DFT results

HSE run on AlCu₂BSe₄ (I4̄) finished: formation energy from the elements = -0.51 eV atom⁻¹
GGA-PBEsol run on GaPtCa₂O₆ (R3̄), under an applied pressure of 4 GPa finished: DOS within ~0.2 eV of EF = 0.492 states/eV per atom
HSE run on SnGeSi₆ (Pm), +2.25% [100]/[001] shear strain finished: computed band-gap energy = 0.45 eV
r²SCAN run on Si3C (R-3m) finished: formation energy from the elements = 0.28 eV atom⁻¹
GGA-PBEsol run on K (Im3̄m), +1% (001) biaxial strain finished: DOS within ~0.2 eV of EF = 0.742 states/eV per atom, average vF = 8.278 10⁵ m/s, ħω_p (directional average) = 4.220 eV, ωp (basal plane) = 4.221 eV, c-axis Drude plasma frequency = 4.218 eV, (ρλ)_avg over directions = 21.85 10⁻¹⁶ Ω m²; vs lab value: unstrained K (Im-3m): plasma energy = 3.9 eV
SOGGA11 run on Cu2ZrBi2 (P-3m1) (remark: doubtful: it relaxed to a cell whose proportions differ from the given one's by over 8%) finished: lowest Γ-point phonon frequency excluding acoustic modes (imaginary reported as negative) = -49.86 cm^-1
r²SCAN run on Rb₂H₂S (C2/c) finished: volume per atom = 23.6 Å^3/atom
GGA-PBEsol run on NbKF₆ (Fm3̄m) finished: VRH Poisson's ratio = 0.345
r²SCAN run on SiGe (P-6m2) finished: formation energy from the elements = 0.03 eV atom⁻¹
DFT-LDA run on Ti2V (P-3m1) finished: DOS within ~0.2 eV of EF = 1.793 states/eV per atom, average vF = 2.358 10⁵ m/s
PET-OMat-S (machine-learned potential) run on B₄N₂PAs (P3m1) finished: volume per atom = 9.3 Å^3/atom
r²SCAN run on Mg3HgRhNi (C2) finished: DOS within ~0.4 eV of EF = 0.416 states/eV per atom, polycrystalline shear modulus in the Voigt-Reuss-Hill approximation = 28.54 GPa, Young's modulus (Voigt–Reuss–Hill average) = 72.35 GPa, highest Γ-point phonon frequency of the simulation cell = 318.5 cm^-1, alloy formation enthalpy from the I422 parent compounds Mg₄RhNi and Hg₄RhNi = -35.27 meV atom⁻¹, VRH Poisson's ratio = 0.267
r²SCAN run on ScSbO₄ (P2₁/c) finished: ε(0) = 15.0
r²SCAN run on AlSiCN (P3m1), under uniaxial strain of -2.4% in the [112̄0] direction finished: E(ε) − E(0) = 8.565 meV atom⁻¹, tension-positive uniaxial stress = -11.02 GPa
MACE-MPA-0 (machine-learned potential) run on PtZrHf₂S₈ (C2/m) finished: bulk elastic modulus = 43 GPa
optB88-vdW run on Sn₄Ag (Ccce) (remark: doubtful: it includes the strain energy of another functional's geometry) finished: formation energy from the elements = 0.06 eV atom⁻¹
rVV10 run on V₂S₃Se (Pm) finished: volume per atom = 18.5 Å^3/atom
HSE run on W₃Si₄ (I4/mmm), +2.25% [110]/[001] shear strain finished: computed band-gap energy = 0.00 eV
GGA-PBEsol run on D022-GaMn₃, +2% strain along [001], no Poisson relaxation finished: net magnetic moment μ = 0.42 μ_B/atom; vs lab value: unstrained GaMn3 (tetragonal D0_22, I4/mmm): saturation moment per atom = 0.25 μB (approximate value)
r²SCAN run on AlGaMgSeSTe₂ (P1), +0.5% (010) biaxial strain finished: computed band-gap energy = 2.26 eV
DFT-LDA run on Cd₂ZnSTe₂ (P3m1) finished: lowest Γ-point phonon frequency excluding acoustic modes (imaginary reported as negative) = 25.22 cm^-1
GGA-PBEsol run on SnMo₂P (Pmn2₁) finished: bulk elastic modulus = 178 GPa
PET-MAD-S 1.6 (machine-learned potential) run on W₅Nb₂ (R3̄m), +1% equibiaxial strain in (0001), other strain components zero finished: E(ε) − E(0) = 4.671 meV atom⁻¹, half-trace of the in-plane stress tensor (compression negative) = 4.449 GPa
HSE run on YN₂ (C2/c) finished: formation energy from the elements = -0.75 eV atom⁻¹
GGA-PBEsol run on W₂Ta₅ (R3̄m) finished: DOS within ~0.2 eV of EF = 0.967 states/eV per atom, polycrystalline shear modulus in the Voigt-Reuss-Hill approximation = 81.35 GPa, Young's modulus (Voigt–Reuss–Hill average) = 218.9 GPa, elastic tensor component C11 = 340.5 GPa, elastic tensor component C12 = 183.4 GPa, elastic tensor component C13 = 175.4 GPa
r²SCAN run on ZnCd5Te6 (R3) (remark: doubtful) finished: average ε∞ = 7.406, static refractive index n(0) averaged over directions = 2.721
r²SCAN run on Cu₃YSb₂ (P3̄m1) finished: formation energy from the elements = -0.37 eV atom⁻¹
GGA-PBEsol run on CuAgCoTi (P4mm), under an applied pressure of 2 GPa finished: volume per atom = 13.3 Å^3/atom
HISS run on Al₂InScO₆ (P3̄m1) finished: computed band-gap energy = 5.94 eV
GGA-PBEsol run on Cd₂Mg₂Se₂TeS (P1) finished: hole eff. mass (directional harmonic avg.) = 0.352 m_0, polycrystalline shear modulus in the Voigt-Reuss-Hill approximation = 14.90 GPa, Young's modulus (Voigt–Reuss–Hill average) = 40.52 GPa, highest Γ-point phonon frequency of the simulation cell = 320.6 cm^-1, alloy formation enthalpy from the Cc parent compounds MgCdSeTe and MgCdSeS = 10.57 meV atom⁻¹, VRH Poisson's ratio = 0.360
PET-OMat-S+D3(BJ) (machine-learned potential) run on Sn₂ZrS₄Se₂ (Cm) finished: volume per atom = 23.5 Å^3/atom
PET-MAD-S 1.6 (machine-learned potential) run on Zr2TiAg (P4/mmm), on the lattice of Zr2TiCu (remark: doubtful: it relaxed to a cell whose proportions differ from the given one's by over 8%) finished: lowest Γ-point phonon frequency excluding acoustic modes (imaginary reported as negative) = 130.5 cm^-1